DFT results

Pt<sub>2</sub>Y<sub>3</sub> in #148, (10-11) surface, slab: large | r2SCAN meta-GGA | adsorption energy of O by r2SCAN -3.57 eV | adsorption energy of CO by r2SCAN -2.80 eV | adsorption energy of O less that of CO by r2SCAN -0.771 eV
CuZrGeAs in #129 | r2SCAN meta-GGA | shear modulus 77 GPa | Young's modulus 191 GPa
Ni<sub>3</sub>SrGe<sub>2</sub> in #194, (11-20) surface, non-spin-polarized | r2SCAN meta-GGA | surface energy 1.30 J/m2
AgYS<sub>2</sub> in #160 | HSE06+D3 | volume 22.7 Å³/atom
Ba6Mo3SeO18 in R3 | HSE06 hybrid DFT | calculated band gap with spin-orbit coupling 4.32 eV | density 5.94 g/cm³ | energy above competing phases 51 meV/atom
LaKSiO<sub>4</sub> in #62 | r2SCAN meta-GGA | volume 16.1 Å³/atom
PbTe<sub>3</sub> in #11 | optB86b-vdW | net magnetic moment 0.00 μB/atom
NbThC<sub>2</sub> in #166 | r2SCAN meta-GGA | formation energy -0.42 eV/atom